- TiInN2 (C2/m), +1% uniaxial strain along [010]: DFT (PBEsol) average DOS within approximately ±0.2 eV of the Fermi level 0.423 states/eV per atom
- HgF (P63mc): DFT-LDA average DOS within approximately ±0.2 eV of the Fermi level 0.296 states/eV per atom, mean magnitude of the group velocity on the Fermi surface 6.820 10⁵ m/s